LAK on r2SCAN geometries run on O-doped 4H-SiC (P6₃mc, 1.56% of Si sites substituted, 7.6×10²⁰ cm⁻³), neutral dopants in a periodic cell, on a hexagonal site adjacent to 4 C, pure-host r2SCAN lattice, site symmetry m, spin-orbit coupling excluded (remark: not checked against measurements; another form is close in energy, and other methods may prefer it) finished: dopant-induced shift ΔE of the lowest-lying sublevel of the majority-spin valence-band edge = -0.039 eV, share of the majority-spin VBM spectral weight carried by the lowest split level = 19 %, energy of the second-lowest majority-spin VBM-derived level relative to the undoped VBM = 0.016 eV, spectral weight of the second-lowest majority-spin level derived from the valence-band edge = 27 %, doping-induced shift of the third-lowest level of the split top of the valence band, majority-spin = 0.074 eV, spectral weight of the third-lowest level into which the valence band edge splits, majority spin = 43 %
r2SCAN+rVV10//rev-vdW-DF2 run on CH3I adsorbed on Sc/Si-terminated ScSi(010) (axes c < a < b) (remark: the same calculation in rev-vdW-DF2 missed its lab check on binding energies) finished: harmonic ΔG_ads at 200 °C, 10 Pa = 0.15 eV, harmonic ΔG_ads at 300 °C, 10 Pa = 0.37 eV, harmonic ΔG_ads at 400 °C, 10 Pa = 0.58 eV
r2SCAN run on reduced-density amorphous InGaZnO4 (ρ = 5.24 g cm⁻³), In atom (neighbours O at 2.11, 2.12 and 2.20 Å; nearest metal Zn at 2.98 Å; 2.15 Å from the defect) with the most spin in its sphere at an O vacancy holding one H (charge 0; as H on metal; the missing O was bonded to 1 In and 2 Zn; nearest metals Zn at 1.6 Å, Zn at 2.0 Å, In at 2.1 Å, Zn at 3.8 Å and In at 4.0 Å) (remark: a learned potential made the glass; it may ionize in a larger cell; this form is never the stable one in HSE06) finished: s-like net spin within the atom's PAW radius = 0.202 electrons, spin-up minus spin-down p occupancy of the atom's PAW sphere = 0.063 electrons, d contribution to the atomic spin moment inside the PAW sphere = -0.003 electrons
r2SCAN run on a-In–Ga–Zn–O with cation ratio In:Ga:Zn = 2:1:3, O atom (bonded to 2 Ga and 1 Zn; to 1 Ga and 2 Zn without the defect; 3.24 Å from the defect) at interstitial H (charge -1; as a hydroxyl; nearest metals Ga at 2.3 Å, Zn at 2.6 Å, Ga at 2.6 Å, In at 2.8 Å and In at 2.8 Å) (remark: not checked against measurements; a learned potential made the glass; metals trap two of the electrons, and in HSE06 such forms are almost never as stable as charge +1; includes a lasting rearrangement of the glass; without the cell's charged background, about 0.2 eV higher per unit of positive charge; with the core hole its sign may differ) finished: initial-state O 1s core-level binding energy shift relative to the O average in the defect-free film = -0.14 eV, defect-induced initial-state shift in the O 1s binding energy of the same atom = 0.30 eV
harmonic transition-state theory on r2SCAN+rVV10//rev-vdW-DF2 run on the reaction Pt(CH2)(CH3)2(Cp)* → Pt(CH3)2(Cp)* + CH2* on Pt(111) (remark: the same calculation in rev-vdW-DF2 missed its lab check on barriers; an adsorbate's ring lies on the surface, and has nearly left its metal) finished: log₁₀ of the forward rate constant k_f (s⁻¹) at 200 °C = 10.9, log₁₀ of the forward rate constant k_f (s⁻¹) at 300 °C = 11.3, log₁₀ of the forward rate constant k_f (s⁻¹) at 400 °C = 11.5, log10 of the reverse reaction rate per site in s⁻¹ at unit coverages and 300 °C = 5.7
r2SCAN run on CaO (calcium oxide) in Fm-3m, under (001)[110] shear, all other stress components relaxed finished: lowest vibrational frequency of a small supercell strained 24.5% in shear (rigid translations removed, imaginary shown as negative) = 2.08 THz
r2SCAN run on interstitial H in non-crystalline In-Sn oxide of metal ratio In:Sn = 1:1, average over sites, Fermi energy at the conduction band bottom, with respect to ½H2 (remark: a learned potential made the glass; not checked against measurements) finished: E_form, charge state +1 = -1.42 eV, formation energy E_f of the -1 charge state (-1 state restricted to the hydride) = 1.86 eV
r2SCAN+rVV10 run on clean m-HfO2(001), C atom (in C6H15O3Si; bonded to 2 H, O and C; C-O 1.45 Å, C-C 1.51 Å; one of 2 alike) of reacted Si(OEt)4 (split into C6H15O3Si (on Hf and O) and C2H5O (on Hf)), adsorbed at an areal density of 0.95/nm² (remark: the surface is metastable, as it has a lower form; other products may be lower) finished: carbon–hydrogen bond length = 1.09 Å, vertical position with respect to the top non-H surface atom prior to adsorption = 2.4 Å
harmonic transition-state theory on optB88-vdW//rev-vdW-DF2 run on the reaction AlH3(N(CH3)3)* → AlH3* + N(CH3)3* on Al/Rh-terminated RhAl(110) precovered with 3.0 PF3 per nm², 1.01 nm² cell (remark: the same calculation in rev-vdW-DF2 missed its lab check on clean surfaces' barriers; no saddle, and the path may rise further; may be too fast, as any rise to the separated fragments isn't counted) finished: log₁₀ of the forward rate constant k_f (s⁻¹) at 200 °C = 1.1, log₁₀ of the forward rate constant k_f (s⁻¹) at 300 °C = 3.5, log₁₀ of the forward rate constant k_f (s⁻¹) at 400 °C = 5.2, log₁₀ of the reaction probability per gas-surface collision at 300 °C, without blocking by the layer = 0.0
PBEsol ΔSCF on r2SCAN+rVV10 geometries run on RuAl(110) (clean surface), C atom (in C14H17Ru; bonded to H, 2 C and Ru, and to Ru of the surface) of reacted Ru(EtCp)2 (split into C14H17Ru (on Al and Ru) and H (on Ru)), adsorbed at an areal density of 1.00/nm² (remark: not checked against measurements; other products may be lower) finished: core-level C 1s binding-energy shift (relative to C bonded to H, 2 C and Ru in gaseous Ru(EtCp)2, the lower in binding energy of 2 such, after adding the adsorbate-free surface's work function) = -0.55 eV
PW6B95-D3(BJ)//ωB97X-D3(BJ) run on the gas-phase ligand exchange WCl6 + GeH4 → WHCl5 + GeH3Cl (remark: not checked against measurements; part of the path wasn't followed, so the barrier may be higher) finished: activation enthalpy at 298 K relative to the separated reactants on the singlet surface = 94.6 kJ/mol
rev-vdW-DF2 run on the reaction HCOOH* → COOH* + H* on Ir(111) precovered with 1.9 (EtCp) per nm², 1.61 nm² cell finished: d_TS(C-H), breaking bond = 1.21 Å, magnitude of the TS imaginary frequency with the slab atoms held fixed = 201 cm^-1, transition-state net Bader charge of the adsorbate = -0.47 e, ZPE correction to the forward barrier = -0.08 eV
DD-r2SCAN run on monoclinic Ga2O3, Mg substitutional on Ga neighboring a Zn substitutional on Ga (Mg_Ga–Zn_Ga), lowest-energy structure taken separately for each charge (remark: the pair may not be bound; not checked against measurements) finished: relaxation volume in charge state -2 with the Fermi level at the valence band maximum = 6.5 Å^3, relaxation volume in charge state -2 with the Fermi level at the conduction band minimum = -7.9 Å^3, linear strain dependence of the formation energy under in-plane biaxial tension on (001), defect charge -2, Fermi level pinned at the valence band edge = -129 meV/%, formation energy strain slope, uniaxial tension ∥ [100], q = -2, E_F − E_VBM = 0 = -28 meV/%
PBEsol at r2SCAN's lattice run on wurtzite BeO, interstitial H atom neighboring an interstitial H atom (H_i–H_i), charge 0, C3v symmetry, local vibrational mode: the highest of 3, mainly a stretch of H-H finished: mode frequency (harmonic) = 4522 cm^-1
r2SCAN with half a core hole run on a-In–Ga–Zn–O with cation ratio In:Ga:Zn = 3:2:1, O atom (of a hydroxyl; neighbours Zn at 2.03 Å (which has 4 O), In at 2.23 Å (5 O), In at 2.24 Å (6 O); H at 0.969 Å; 0.97 Å from the defect) at interstitial H (charge +1; as a hydroxyl; nearest metals Zn at 2.3 Å, In at 2.4 Å, In at 2.6 Å, In at 2.7 Å and In at 3.5 Å), 1 eV broadening applied, energy calibrant: measured ZnO peak (remark: such values missed their lab check; a learned potential made the glass) finished: X-ray absorption onset E_onset at the O K edge (0.25 Mb criterion) = 533.28 eV, spectral centroid E_c of the oxygen K-edge absorption in the range 528 to 548 eV = 539.96 eV, O K-edge NEXAFS peak position (1st of 4) = 534.7 eV, O K-edge absorption peak energy (2nd of 4 peaks) = 536.6 eV, energy of the 3rd of 4 absorption maxima at the oxygen K edge = 539.6 eV, location of the 4th of 4 maxima in the O K-edge absorption cross-section = 541.7 eV
ωB97M-V/C-PCM//B3LYP-D4 run on aqueous Si-F bond hydrolysis in the halogen-etched Si model cluster Si(SiH3)3-F, 2 additional explicit water molecules, pure water, associative mechanism (remark: this method missed its lab check) finished: ΔG‡ at 25 °C (maximum rise in G from the reactants or any prior minimum) = 90.6 kJ/mol, log10(k_Eyring/s⁻¹) per bond at 25 °C in pure water = -3.1
HSE06 run on α-quartz SiO2 in P3221, Al on Si's site next to As on Si's site, net spin 1 μB at charge +1 and 0 μB at charge 0 (remark: from an extrapolated curve; such values missed their lab check) finished: ΔE_rel at q = +1, initial geometry q = 0 = 0.80 eV, Huang–Rhys factor in charge state +1, starting from the geometry of charge state 0 = 17
r2SCAN run on a-In–Ga–Zn–O with cation ratio In:Ga:Zn = 1:3:2, O atom (bonded to 1 In and 2 Ga; 3.69 Å from the defect) at interstitial H (charge +1; as a hydroxyl; nearest metals Ga at 2.4 Å, Zn at 2.6 Å, In at 3.0 Å, Ga at 3.1 Å and Zn at 3.3 Å) (remark: such values missed their lab check; a learned potential made the glass; the sign means little, as η is near 1) finished: ¹⁷O QCC (C_Q) = 4.65 MHz, EFG asymmetry parameter η = 0.93
HISS run on O vacancy near the interface of HfO2/SiO2 on Si(001) (model 2), a-HfO2 region, 0.3 Å from interface 3 (second interface of SiO2 with HfO2), 3-fold coordinated to Hf (remark: one site in one model; shallow levels aren't counted; the defect moves or rebonds away from this site; a lower structure may be missing) finished: q for all E_F within the Si band gap = 2 e
harmonic transition-state theory on RPBE//rev-vdW-DF2 run on formation of SiCl* and H* from SiHCl* on the Co/Si-terminated CoSi(100) slab at an initial coverage of 13.7 Si* per nm², in-plane cell area 1.17 nm² (remark: the surface itself rearranges) finished: log₁₀ of the forward rate constant k_f (s⁻¹) at 200 °C = 8.8, log₁₀ of the forward rate constant k_f (s⁻¹) at 300 °C = 9.5, log₁₀ of the forward rate constant k_f (s⁻¹) at 400 °C = 10.1, log10 of the reverse reaction rate per site in s⁻¹ at unit coverages and 300 °C = 3.3
harmonic transition-state theory on optB88-vdW//rev-vdW-DF2 run on the reaction NiCp2* → Ni(cyclo[CCHCHCHCH])(Cp)* + H* on Ni/Si-terminated NiSi(010) (axes b < a < c) (remark: the same calculation in rev-vdW-DF2 missed its lab check on barriers; an adsorbate's ring lies on the surface, and has nearly left its metal) finished: log10 of the reverse reaction rate per site in s⁻¹ at unit coverages and 300 °C = -7.4
PBEsol + Kubo-Greenwood run on amorphous Ti48C12N40 (a-Ti48C12N40), simulated melt quench, clamped nuclei (remark: the same calculation in r2SCAN missed its lab check on glasses; some light atoms bonded to each other; a learned potential made the glass) finished: ρ_res = 279 μΩ·cm
r2SCAN run on a-In–Ga–Zn–O with cation ratio In:Ga:Zn = 4:1:1, In atom (bonded to 5 O; 3.46 Å from the defect) at an O vacancy (charge 0; the missing O was bonded to 4 In; nearest metals In at 1.8 Å, In at 2.1 Å, In at 2.2 Å, In at 2.8 Å and In at 3.5 Å) (remark: such values missed their lab check, which had only other elements; a learned potential made the glass; includes a lasting rearrangement of the glass) finished: ¹¹⁵In nuclear quadrupole coupling constant (C_Q) = 312 MHz, EFG asymmetry parameter η = 0.55
rev-vdW-DF2//r2SCAN+rVV10 run on Zr(NEtMe)4 adsorbed on hydroxylated bixbyite In2O3(111), with 3.4 bridging OH per nm², coverage 0.56 per nm², reacted: ZrC12H33N4 (with H from the surface, on O) (remark: not checked against measurements; other products may be lower) finished: energy change on reactive adsorption of the gas-phase molecule (negative if exothermic) = -1.81 eV